Calculated properties

When an O atom (bonded to 1 In, 1 Ga and 1 Zn at 1.82 to 2.23 Å) in non-crystalline In–Ga–Zn oxide with [In]:[Ga]:[Zn] = 4:2:3 (defect-free quenched configuration #2) is calculated with HSE06 on r²SCAN geometries (remark: such values missed their lab check; a learned potential made the glass; the sign means little, as η is near 1), the quadrupole coupling C_Q of ¹⁷O is -4.99 MHz. When an O atom (neighbours Ga at 1.86 Å (which has 4 O), Zn at 1.94 Å (4 O), Zn at 2.06 Å (4 O), Zn at 2.09 Å (5 O); 2.32 Å from the defect) at an O vacancy (charge +2; the missing O was bonded to 1 In and 3 Zn; nearest metals Zn at 2.1 Å, In at 2.2 Å, Zn at 2.7 Å, Zn at 2.8 Å and Ga at 3.3 Å) in reduced-density amorphous InGaZnO$_{4}$ (ρ = 5.53 g cm⁻³) is calculated with HSE06 on r²SCAN geometries (remark: such values missed their lab check; a learned potential made the glass), the quadrupole coupling C_Q of ¹⁷O is -3.15 MHz and the field-gradient asymmetry η is 0.64. We ran r2SCAN meta-GGA on an O atom (bonded to 3 In and 1 Ga; 3.84 Å from the defect) at interstitial H (charge -1; as H on metal; nearest metals Ga at 1.6 Å, Ga at 2.1 Å, Ga at 3.1 Å, In at 3.2 Å and In at 3.2 Å) in non-crystalline In–Ga–Zn oxide with [In]:[Ga]:[Zn] = 3:1:1 (remark: such values missed their lab check; a learned potential made the glass; usually not the lowest form at this charge) and found that its quadrupole coupling C_Q of ¹⁷O is -3.08 MHz and its field-gradient asymmetry η is 0.72. We ran LAK on r²SCAN geometries on an O atom (bonded to 3 In and 1 Ga; 2.81 Å from the defect) at an O vacancy holding one H (charge +1; as H on metal; the missing O was bonded to 3 In and 1 Ga; nearest metals Ga at 1.8 Å, In at 2.3 Å, In at 2.4 Å, In at 2.8 Å and In at 3.7 Å) in amorphous In-Ga oxide (In:Ga = 3:1) (remark: such values missed their lab check; a learned potential made the glass) and found that its quadrupole coupling C_Q of ¹⁷O is 2.52 MHz. When an O atom (bonded to 1 In and 2 Ga; 3.20 Å from the defect) at interstitial H (charge +1; as a hydroxyl; nearest metals Ga at 2.3 Å, Ga at 2.5 Å, Ga at 2.6 Å, In at 2.7 Å and In at 3.5 Å) in non-crystalline In–Ga–Zn oxide with [In]:[Ga]:[Zn] = 2:2:1 is calculated with HSE06 on r²SCAN geometries (remark: such values missed their lab check; a learned potential made the glass; includes a lasting rearrangement of the glass), the quadrupole coupling C_Q of ¹⁷O is 5.60 MHz. We ran LAK on r²SCAN geometries on an O atom (bonded to 1 In and 3 Zn; 3.93 Å from the defect) at an O vacancy (charge 0; the missing O was bonded to 2 In and 3 Zn; nearest metals Zn at 2.0 Å, In at 2.0 Å, Zn at 2.1 Å, In at 2.2 Å and Zn at 2.5 Å) in amorphous In-Zn oxide (In:Zn = 1:2) (remark: such values missed their lab check; a learned potential made the glass; it may ionize in a larger cell) and found that its quadrupole coupling C_Q of ¹⁷O is 2.06 MHz. We ran r2SCAN meta-GGA on an O atom (bonded to 3 In and 1 Zn; to 3 In without the defect; 2.42 Å from the defect) at an O vacancy (charge +2; the missing O was bonded to 2 In and 1 Zn; nearest metals In at 1.9 Å, Zn at 2.0 Å, In at 2.2 Å, In at 3.0 Å and In at 3.2 Å) in amorphous In-Zn-O with In:Zn = 5:1 (remark: such values missed their lab check; a learned potential made the glass; the structure isn't a minimum in HSE06) and found that its quadrupole coupling C_Q of ¹⁷O is -2.52 MHz and its field-gradient asymmetry η is 0.50. We ran r2SCAN meta-GGA on an O atom (bonded to 2 Ga and 2 Zn; 3.66 Å from the defect) at interstitial H (charge -1; as a hydroxyl; nearest metals Ga at 2.5 Å, Ga at 2.6 Å, Ga at 2.6 Å, In at 2.7 Å and Ga at 3.4 Å) in amorphous In-Ga-Zn oxide (In:Ga:Zn = 1:2:1) (remark: such values missed their lab check; a learned potential made the glass; metals trap two of the electrons, and in HSE06 such forms are almost never as stable as charge +1; includes a lasting rearrangement of the glass) and found that its quadrupole coupling C_Q of ¹⁷O is -2.58 MHz and its field-gradient asymmetry η is 0.48. When an O atom (bonded to 1 Ga and 2 Zn; 3.17 Å from the defect) at an O vacancy (charge 0; the missing O was bonded to 1 Ga and 2 Zn; nearest metals Ga at 1.4 Å, Zn at 1.6 Å, Zn at 2.2 Å, Ga at 3.1 Å and Ga at 3.5 Å) in amorphous Ga-Zn-O with Ga:Zn = 1:1 is calculated with r2SCAN meta-GGA (remark: such values missed their lab check; a learned potential made the glass), the quadrupole coupling C_Q of ¹⁷O is 4.34 MHz and the field-gradient asymmetry η is 0.88. When an O atom (bonded to 4 In; 3.99 Å from the defect) at interstitial H (charge +1; as a hydroxyl; nearest metals Ga at 2.4 Å, In at 2.6 Å, In at 2.6 Å, Zn at 2.7 Å and In at 2.8 Å) in amorphous In-Ga-Zn oxide (In:Ga:Zn = 3:1:2) is calculated with LAK on r²SCAN geometries (remark: such values missed their lab check; a learned potential made the glass), the quadrupole coupling C_Q of ¹⁷O is 2.98 MHz. When an O atom (bonded to 2 In and 2 Zn; 2.96 Å from the defect) at interstitial H (charge -1; as H on metal; nearest metals Zn at 1.7 Å, In at 1.8 Å, In at 3.1 Å, Zn at 3.1 Å and In at 3.3 Å) in amorphous In-Zn-O with In:Zn = 1:1 is calculated with LAK on r²SCAN geometries (remark: such values missed their lab check; a learned potential made the glass; usually not the lowest form at this charge; includes a lasting rearrangement of the glass), the quadrupole coupling C_Q of ¹⁷O is 1.33 MHz. We ran r2SCAN meta-GGA on an O atom (bonded to 2 In, 1 Ga and 1 Zn; to 1 In, 1 Ga and 1 Zn without the defect; 2.75 Å from the defect) at an O vacancy (charge 0; the missing O was bonded to 2 In and 1 Ga; nearest metals Ga at 1.6 Å, In at 1.7 Å, In at 2.2 Å, Zn at 2.7 Å and Ga at 2.7 Å) in non-crystalline In–Ga–Zn oxide with [In]:[Ga]:[Zn] = 1:3:2 (remark: such values missed their lab check; a learned potential made the glass) and found that its quadrupole coupling C_Q of ¹⁷O is -1.42 MHz and its field-gradient asymmetry η is 0.80. We ran r2SCAN meta-GGA on an O atom (bonded to 2 Ga and 1 Zn; 3.58 Å from the defect) at an O vacancy holding one H (charge +1; as H on metal; the missing O was bonded to 2 Ga and 1 Zn; nearest metals Ga at 1.8 Å, Ga at 2.1 Å, Ga at 3.2 Å, Zn at 3.4 Å and Zn at 3.4 Å) in non-crystalline In–Ga–Zn oxide with [In]:[Ga]:[Zn] = 1:1:2 (remark: such values missed their lab check; a learned potential made the glass; includes a lasting rearrangement of the glass) and found that its quadrupole coupling C_Q of ¹⁷O is 6.83 MHz and its field-gradient asymmetry η is 0.72. We ran LAK on r²SCAN geometries on an O atom (bonded to 3 Ga and 1 Zn; 2.66 Å from the defect) at interstitial H (charge -1; as H on metal; nearest metals Zn at 1.6 Å, Ga at 2.6 Å, Ga at 2.7 Å, Ga at 3.1 Å and Ga at 3.1 Å) in non-crystalline In–Ga–Zn oxide with [In]:[Ga]:[Zn] = 2:3:1 (remark: such values missed their lab check; a learned potential made the glass; usually not the lowest form at this charge) and found that its quadrupole coupling C_Q of ¹⁷O is -3.14 MHz. We ran HSE06 on r²SCAN geometries on an O atom (bonded to 3 In at 2.11 to 2.16 Å) in amorphous In-Ga-Zn oxide (In:Ga:Zn = 5:1:3) (defect-free, quenched sample 2) (remark: such values missed their lab check; a learned potential made the glass) and found that its quadrupole coupling C_Q of ¹⁷O is 4.06 MHz. When an O atom (bonded to 1 Ga and 3 Zn; 3.87 Å from the defect) at interstitial H (charge -1; as H on metal; nearest metals Zn at 1.6 Å, Zn at 1.7 Å, Zn at 2.9 Å, Ga at 3.2 Å and In at 3.5 Å) in non-crystalline In–Ga–Zn oxide with [In]:[Ga]:[Zn] = 1:1:4 is calculated with r2SCAN meta-GGA (remark: such values missed their lab check; a learned potential made the glass; usually not the lowest form at this charge; includes a lasting rearrangement of the glass), the quadrupole coupling C_Q of ¹⁷O is -2.34 MHz and the field-gradient asymmetry η is 0.60. We ran HSE06 on r²SCAN geometries on an O atom (bonded to 1 In, 1 Ga and 1 Zn; 3.08 Å from the defect) at interstitial H (charge -1; as H on metal; nearest metals Zn at 1.5 Å, Ga at 2.1 Å, In at 2.6 Å, In at 3.2 Å and Ga at 3.5 Å) in non-crystalline In–Ga–Zn oxide with [In]:[Ga]:[Zn] = 2:1:1 (remark: such values missed their lab check; a learned potential made the glass; usually not the lowest form at this charge; the sign means little, as η is near 1) and found that its quadrupole coupling C_Q of ¹⁷O is -2.51 MHz. When an O atom (bonded to 4 Zn at 1.84 to 2.08 Å) in amorphous Ga-Zn oxide (Ga:Zn = 1:5) (defect-free, quenched sample 2) is calculated with HSE06 on r²SCAN geometries (remark: such values missed their lab check; a learned potential made the glass), the quadrupole coupling C_Q of ¹⁷O is 1.55 MHz. We ran HSE06 on r²SCAN geometries on an O atom (bonded to 3 In; 3.30 Å from the defect) at interstitial H (charge -1; as a hydroxyl; nearest metals In at 2.3 Å, In at 2.6 Å, In at 2.7 Å, In at 2.8 Å and In at 3.0 Å) in In$_{2}$O$_{3}$ in the amorphous state (remark: such values missed their lab check; a learned potential made the glass; it may ionize in a larger cell; metals trap two of the electrons, and in HSE06 such forms are almost never as stable as charge +1; includes a lasting rearrangement of the glass) and found that its quadrupole coupling C_Q of ¹⁷O is 5.52 MHz. When an O atom (bonded to 4 In; 3.55 Å from the defect) at an O vacancy holding one H (charge -1; as H on metal; the missing O was bonded to 3 In; nearest metals Ga at 1.6 Å, In at 2.1 Å, In at 2.1 Å, In at 2.2 Å and In at 3.9 Å) in non-crystalline In–Ga–Zn oxide with [In]:[Ga]:[Zn] = 10:1:1 is calculated with HSE06 on r²SCAN geometries (remark: such values missed their lab check; a learned potential made the glass; it may ionize in a larger cell; metals trap two of the electrons, and in HSE06 such forms are almost never as stable as charge +1), the quadrupole coupling C_Q of ¹⁷O is 2.73 MHz. When an O atom (bonded to 4 Zn; 3.78 Å from the defect) at an O vacancy holding one H (charge -1; as H on metal; the missing O was bonded to 1 In and 3 Zn; nearest metals In at 1.4 Å, Zn at 1.8 Å, Zn at 2.1 Å, Zn at 2.7 Å and Zn at 3.3 Å) in amorphous In-Zn-O with In:Zn = 1:3 is calculated with HSE06 on r²SCAN geometries (remark: such values missed their lab check; a learned potential made the glass; it may ionize in a larger cell; metals trap two of the electrons, and in HSE06 such forms are almost never as stable as charge +1), the quadrupole coupling C_Q of ¹⁷O is 3.42 MHz. When an O atom (bonded to 2 In and 1 Ga; 3.51 Å from the defect) at interstitial H (charge +1; as a hydroxyl; nearest metals Ga at 2.3 Å, Ga at 2.5 Å, Zn at 2.7 Å, Ga at 3.3 Å and In at 3.3 Å) in non-crystalline In–Ga–Zn oxide with [In]:[Ga]:[Zn] = 2:1:2 is calculated with HSE06 on r²SCAN geometries (remark: such values missed their lab check; a learned potential made the glass; includes a lasting rearrangement of the glass), the quadrupole coupling C_Q of ¹⁷O is 5.27 MHz. When an O atom (bonded to 1 In and 3 Zn at 1.91 to 2.22 Å) in amorphous In-Zn-O with In:Zn = 2:1 (defect-free quenched configuration #1) is calculated with LAK on r²SCAN geometries (remark: such values missed their lab check; a learned potential made the glass), the quadrupole coupling C_Q of ¹⁷O is 2.79 MHz.